Calculated properties

[DFT-r2SCAN] Na10SrSn12 [I-43m]: rms displacement along one axis at 298 K (Na) = 0.189 Å, rms displacement along one axis at 298 K (Sr) = 0.106 Å, rms displacement along one axis at 298 K (Sn) = 0.151 Å